Calculated properties

Within TASK, 2H-tungsten(IV) sulfide is found to have a calculated min. direct gap minus E_g (TASK mGGA) of 0.67 eV. Within TASK, BaAu2O2 (I41/amd) is found to have a calculated min. direct gap minus E_g (TASK mGGA) of 0.00 eV. YSb3Se6 (Pm) was studied in TASK, where its calculated min. direct gap minus E_g (TASK mGGA) equals 0.14 eV. NaLi₂In₃Se₃S₃ (P31m) was studied in TASK, where its calculated min. direct gap minus E_g (TASK mGGA) equals 0.58 eV. Within TASK, Ca2Ga2O5 (Ima2) is found to have a calculated min. direct gap minus E_g (TASK mGGA) of 0.00 eV. Within TASK, InSn₂SbO₈ (Immm) is found to have a calculated min. direct gap minus E_g (TASK mGGA) of 0.00 eV. Within TASK, NaLiBaMgP₂ (Pmc2₁) is found to have a calculated min. direct gap minus E_g (TASK mGGA) of 0.01 eV. Within TASK, InAsSe₃ (P3m1) is found to have a calculated min. direct gap minus E_g (TASK mGGA) of 0.28 eV. Within TASK, trimagnesium diarsenide (P4₂/nmc) is found to have a calculated min. direct gap minus E_g (TASK mGGA) of 0.00 eV. Within TASK, 2H-molybdenum(IV) selenide is found to have a calculated min. direct gap minus E_g (TASK mGGA) of 0.39 eV. Within TASK, NaLiB₂C₂ (P6₃/mmc) is found to have a calculated min. direct gap minus E_g (TASK mGGA) of 0.44 eV. Within TASK, WMoSe₂S₂ (P-6m2) is found to have a calculated min. direct gap minus E_g (TASK mGGA) of 0.20 eV. Within TASK, AlIrSe₃ (Pnma) is found to have a calculated min. direct gap minus E_g (TASK mGGA) of 0.04 eV.